First-principles data

rhombohedral Be2CdZn2Se5 (R3m) by SevenNet-l3i5 (machine-learned potential) → lowest optical phonon at the zone centre (negative if imaginary) 31.51 cm⁻¹
rhombohedral Cd3SnS3Se (R3m), using the Pb3SnS3Se cell parameters by HSE06 → computed smallest direct gap 1.235 eV
Ca2Ge2Te3Se (Pm) by PBEsol → mean electron effective mass 0.19 electron masses
monoclinic CoRhAg2Te8 (C2/m) by PBEsol → formation energy -0.17 eV per atom